With r2SCAN+D3(BJ), we obtain for a sheet of AsSe2 [C2] (1 layer) a calculated energy band gap of 2.03 eV.